Computed values

When CH8N4O4Te (P-1) (-1% biaxial strain in the (100) plane) is calculated with r2SCAN+rVV10, the hole mass (harmonic mean over directions) is 2.558 m_e, the energy relative to the unstrained cell is -0.045 meV/atom and the mean in-plane stress, positive in tension is -0.142 GPa. When Ag2CdSiSTe3 (Cm) is calculated with DFT-PBEsol (remark: doubtful), the hole mass (harmonic mean over directions) is 0.488 m_e. When RbBrCl2 (R-3m) is calculated with DFT (r2SCAN) (remark: doubtful), the hole mass (harmonic mean over directions) is 1.985 m_e. When tetragonal RbMg$_4$Sb$_3$ (P4/mmm) (uniaxial ε_[001] = +1%, ε$_⊥$ = 0) is calculated with mTASK, the hole mass (harmonic mean over directions) is 0.595 m_e. When In2SSeTe (#6) is calculated with r2SCAN+D3(BJ), the hole mass (harmonic mean over directions) is 0.456 m_e. When triclinic C$_4$H$_5$IN$_2$O (P$\bar{1}$) ((010) in-plane biaxial strain of -1.5%) is calculated with r2SCAN+D3(BJ)-ATM, the hole mass (harmonic mean over directions) is 3.148 m_e, the energy relative to the unstrained cell is 0.451 meV/atom and the mean in-plane stress, positive in tension is -0.415 GPa. We ran GAM on pyrochlore-type indium disilicate (+2% equibiaxial strain in (001), other strain components zero) (remark: doubtful) and found that its hole mass (harmonic mean over directions) is 1.779 m_e. When orthorhombic CIN (Pmmn) (P = 1.5 GPa) is calculated with LAK, the hole mass (harmonic mean over directions) is 0.934 m_e.